DFT results

| formula | space group | system | method | surface energy γ [J/m^2] |
|---|---|---|---|---|
| tetragonal ordered Cs0.5Li0.5Br (100) | No. 129 | film thickness 15.7 Å | DFT (PBE) | 0.14 |